Calculated properties

compound & space group & functional & mean atomic volume [Å³/atom] \\
\hline
Ta2WMn & Pmma & AM05 & 15.2 \\